Simulation summary

Calculations on the (110) surface of Hf3ZrRh2 (P4/mmm) (6.9 Å film) with BEEF-vdW (remark: doubtful: it includes the strain energy of another functional's geometry) yield a surface energy γ of 1.76 J/m^2.

With LDA, we obtain for the monoclinic OsBiSe (100) surface (P2₁/c, No. 14) (12.0 Å slab) (remark: doubtful: it includes the strain energy of another functional's geometry) a surface energy γ of 1.25 J/m^2.

With r2SCAN+D3(BJ), we obtain for the cubic TiVRuSn (110) surface (F4̄3m, No. 216) (11.1 Å slab) a surface energy γ of 2.40 J/m^2.

Calculations on the tetragonal FrNa₂SbS₄ (100) surface (I4̄2m, No. 121) (3.7 Å slab) with GGA-PBEsol yield a surface energy γ of 0.26 J/m^2.

Calculations on the (110) surface of RuIr5 (P4/mmm) (7.6 Å film) with HSE06 (remark: doubtful: it includes the strain energy of another functional's geometry) yield a surface energy γ of 3.51 J/m^2.

With r²SCAN, we obtain for the tetragonal Zr₈Si (001) surface (I4/mmm, No. 139) (8.4 Å slab) a surface energy γ of 1.63 J/m^2.

With HSE06, we obtain for the orthorhombic MnFeGe (001) surface (Pnma, No. 62) (11.2 Å slab) (remark: doubtful: it includes the strain energy of another functional's geometry) a surface energy γ of 1.38 J/m^2.

Calculations on the hexagonal Zr₆AlAs₂ (101̄0) surface (P6̄2m, No. 189) (6.3 Å slab) with HISS (remark: doubtful: it includes the strain energy of another functional's geometry) yield a surface energy γ of 1.84 J/m^2.

Calculations on the orthorhombic GdRu₂B₂ (010) surface (Fddd, No. 70) (6.7 Å slab) with GGA-PBEsol yield a surface energy γ of 2.27 J/m^2.

Calculations on the cubic Ba₂GaSn₆ (110) surface (Fm3̄m, No. 225) (14.4 Å slab) with r2SCAN+SOC (remark: doubtful: it includes the strain energy of another functional's geometry) yield a surface energy γ of 0.36 J/m^2.

Calculations on the monoclinic Pb₃S₂Te (010) surface (C2/c, No. 15) (13.0 Å slab) with LDA (remark: doubtful: it includes the strain energy of another functional's geometry) yield a surface energy γ of 0.37 J/m^2.

With GGA-PBEsol, we obtain for the monoclinic NbWGe₂Si₂ (100) surface (C2/m, No. 12) (8.1 Å slab) a surface energy γ of 1.93 J/m^2.